Computed values

We ran r2SCAN on interstitial C in RuO2 (space group P42/mnm) (another low site, C next to 3 O, host Ru displaced off the lattice sites, 1.12 Å from the nearest ideal Ru site) (remark: run without spin, though r2SCAN would give the crystal moments) and found that its vibrational energy ħω of C in the fixed host (lowest of three modes) is 85 meV, its vibrational energy ħω of C in the fixed host (middle of three modes) is 145 meV and its vibrational energy ħω of C in the fixed host (highest of three modes) is 147 meV. We ran r2SCAN on the point defect C$_{i}$ in orthorhombic molybdenum mononitride (space group Pnma) (other low-energy geometry: C_N with the ejected host N off-lattice, C–Mo coordination number 6, C offset 0.07 Å from the nearest ideal N site) and found that its vibrational energy ħω of C in the fixed host (lowest of three modes) is 67 meV, its vibrational energy ħω of C in the fixed host (middle of three modes) is 77 meV and its vibrational energy ħω of C in the fixed host (highest of three modes) is 88 meV.